When BeNO3F [R3, no. 146] is calculated with r2SCAN+rVV10, the volume is 15.8 Å^3/atom.

When Zr2Na4Ge3O12 [R-3c, no. 167] is calculated with HSE06, the magnetic moment per atom is 0.00 μ_B/atom.

When MoAsO4 [P21/c, no. 14] is calculated with r2SCAN+DMFT on the frontier bands at 600 K, paramagnetic, the paramagnetic bandgap Eg from DMFT in the frontier-band subspace is 1.8 eV and the persistent local magnetic moment (frontier-band DMFT) is 1 μB.

When BeAg2SiO4 [I-4, no. 82] is calculated with r²SCAN, the shear modulus G is 45 GPa and the E is 123 GPa.

When CrFe16CoMg6O31N [P1, no. 1] is calculated with r²SCAN, the E_f is -1.89 eV/atom.

We ran r2SCAN+rVV10 on stibnite (antimony trisulfide) [Pnma, no. 62] and found that its E_f is -0.29 eV/atom. Experimentally, Sb2S3 (Pnma) has a formation enthalpy of -157.7 kJ/mol (298 K).

When Cs7LiSi8 [Pa-3] is calculated with HSE06, the calculated direct band gap is 2.08 eV and the calculated energy gap including spin-orbit interaction is 1.99 eV.

When YBaGe2 [P21/c, no. 14] (no spin) is calculated with r²SCAN, the E_f is -0.79 eV/atom.

When Ni3HgO4 [Pmmm, no. 47] is calculated with r2SCAN+U, the volume is 10.6 Å^3/atom.

When chromium antimonate [P21212, no. 18] is calculated with r2SCAN+U, the volume is 10.6 Å^3/atom.

When Hf2MnCaSe6 [Fdd2, no. 43] is calculated with r²SCAN, the ρ_calc is 5.99 g cm⁻³, the E_hull (compound itself excluded from the hull) is 59 meV per atom and the cohesive energy of the solid is 4.85 eV/atom.

When AlScMg3N4 [Pnnm, no. 58] is calculated with r²SCAN, the calculated direct band gap is 2.14 eV.

We ran r2SCAN+rVV10 on CaSn3Ta2O12 [C2/c] and found that its ρ_calc is 7.16 g cm⁻³ and its cohesive energy of the solid is 6.12 eV/atom.

We ran r2SCAN+rVV10 on PtZnAg2S4 [P1, no. 1] and found that its volume is 19.3 Å^3/atom.

When Rh3MnSb4 [Pm, no. 6] is calculated with r2SCAN+rVV10, the E_f is -0.43 eV/atom.

We ran r2SCAN+U on TiInO3 [P-1, no. 2] and found that its E_f is -2.51 eV/atom.